Calculated properties

compound; space group; theory; result
NbMnNi4; C2/m; r²SCAN; "Nb 4d partial density of states at the Fermi level per eV per Nb atom 0.62; Mn 3d partial density of states at the Fermi level per eV per Mn atom 0.38; Ni 3d partial density of states at the Fermi level per eV per Ni atom 0.39"
C6H4N3Cl; P-1; r2SCAN+rVV10; "electron mass 9° off the [1−11] direction 3.8 m_0; electron mass 6° off the [11−1] direction 6.9 m_0; electron mass 6° off the [1−1−1] direction 16 m_0"
BaGa₂As; Cm; r2SCAN+rVV10; "Ba 5d partial density of states at the Fermi level per eV per Ba atom 0.065; Ga 4s partial density of states at the Fermi level per eV per Ga atom 0.012; Ga 4p partial density of states at the Fermi level per eV per Ga atom 0.065; As 4s partial density of states at the Fermi level per eV per As atom 0.007; As 4p partial density of states at the Fermi level per eV per As atom 0.043"
MgZn₂F₆; P4₂/mnm; r²SCAN; E(VB) − E(VB−1) 0.00 eV